First-principles data

Calculations on Al₃Hf₄ (P6/mmm, #191) (structure optimized with r2SCAN) with r2SCAN yield a Fermi velocity averaged over the Fermi surface of 5.50 ×10⁵ m/s.
Calculations on RhNiP (P4/nmm, #129) (structure optimized with r2SCAN) with PBEsol yield a Fermi velocity averaged over the Fermi surface of 6.31 ×10⁵ m/s.
Calculations on SrCo2Al9 (P6/mmm) (r2SCAN structure) with LAK yield a Fermi velocity averaged over the Fermi surface of 7.56 ×10⁵ m/s.
With r2SCAN, we obtain for RhHfGe (P6̄2m, #189) (structure optimized with r2SCAN) a Fermi velocity averaged over the Fermi surface of 3.20 ×10⁵ m/s.
Calculations on LuRhIn (Pnma) (r2SCAN structure, axes b < a < c) with r2SCAN + spin-orbit coupling yield a Fermi velocity averaged over the Fermi surface of 5.31 ×10⁵ m/s.
Calculations on CaAu2Ge2 (I4/mmm) (r2SCAN structure) with r2SCAN + spin-orbit coupling yield a Fermi velocity averaged over the Fermi surface of 9.66 ×10⁵ m/s.
With HSE06, we obtain for CuPt₇ (Fm3̄m, #225) (structure optimized with r2SCAN) a Fermi velocity averaged over the Fermi surface of 6.71 ×10⁵ m/s.
With HSE06, we obtain for Ni3Sb (Pmmn) (r2SCAN structure, axes a < c < b) a Fermi velocity averaged over the Fermi surface of 6.81 ×10⁵ m/s.